trigonal CrSrTeO$_{6}$ [No. 149] / HSE06 / calculated E$_{g}$: 2.92 eV
tetragonal cesium sodium cadmium chloride (CsNa$_{2}$Cd$_{2}$Cl$_{7}$) [No. 139] / HSE06 / calculated E$_{g}$: 3.81 eV
orthorhombic bismuth oxide (Bi$_{2}$O$_{3}$) [No. 60] / HSE06 / calculated E$_{g}$: 2.97 eV; vs experiment: Bi2O3 (phase not stated): band gap = 2.8 eV (n-type electrode)
orthorhombic Ti$_{3}$NbZn$_{2}$ intermetallic [No. 65] / r2SCAN / calculated E$_{g}$: 0.00 eV